Computed values

formula & symmetry & system & theory & result \\
\hline
tetragonal AlCu$_{2}$Ni$_{2}$ & I4/mmm, No. 139 & - & PET-OMat-S (machine-learned potential) & E$_{f}$ -0.26 eV atom⁻¹ \\
In3Al2P4As & Imm2 & - & DFT (PBEsol) & lowest Γ-point phonon frequency excluding acoustic modes (imaginary reported as negative) 51.42 cm^-1 \\
TaZnPtNi & I-4m2 & - & DFT (r2SCAN) & near-Fermi-level density of states (DOS, window half-width ≈ 0.2 eV) 0.579 states/eV per atom; ⟨v$_{F}$⟩ 3.299 10⁵ m/s; free-carrier plasma energy averaged over all directions 3.742 eV; basal-plane Drude plasma energy ħω_p 4.389 eV; unscreened plasma frequency along c 1.862 eV; orientation-averaged ρλ product 14.34 10⁻¹⁶ Ω m² \\
rhombohedral Zn$_{4}$CdSe$_{4}$Te & R3m, No. 160 & at 1.5 GPa & DFT (PBEsol) & calculated bandgap energy 0.00 eV \\